Calculations on TiS [P-6m2] (at 16 GPa) with GW (G0W0 from PBE) yield a N(E) within ~0.2 eV of EF of 0.121 states/eV per atom. Calculations on Mn1 V6 W1 [No. 65] with PBEsol yield a N(E) within ~0.2 eV of EF of 1.114 states/eV per atom. With TASK, we obtain for Cd2 Hg1 Se1 Te2 [No. 44] a N(E) within ~0.2 eV of EF of 0.374 states/eV per atom. With LAK, we obtain for Co1 Pd1 Pt1 Si3 [No. 99] a N(E) within ~0.2 eV of EF of 0.478 states/eV per atom.